First-principles data

Formula, Space group, Case, Method, Result
NaSrFeIrO6, R3, -, r2SCAN+U, volume 11.6 Å³/atom
AgAlTe2, I-42d, -, r2SCAN, energy of formation -0.44 eV/atom
InAgAu2, #59, -, r2SCAN, energy of formation -0.16 eV/atom
KFe4Se4, Amm2, compare: mixture, LDA, volume in LDA 19.65 Å³ per atom; formation energy in LDA -0.444 eV per atom; largest moment on an atom in LDA 0.00 μB